When the (0 0 1) face of cadmium(II) oxide (CdO) in P4<sub>2</sub>/mnm, tetragonal (7.2 Å film) is calculated with HSEsol, the CBM depth below vacuum is 4.83 eV. We ran LDA on an isolated sheet of boron arsenide (BAs) in P3m1, trigonal (3 layers) and found that its CBM depth below vacuum is 4.48 eV. When an isolated sheet of Sn<sub>2</sub>AsPCl<sub>2</sub> in Pm, monoclinic (2 layers) is calculated with rVV10 (remark: doubtful), the CBM depth below vacuum is 4.50 eV. When the (1 0 0) face of CsAg<sub>3</sub>S<sub>2</sub> in C2/m, monoclinic (14.6 Å film) is calculated with PBEsol, the CBM depth below vacuum is 3.56 eV.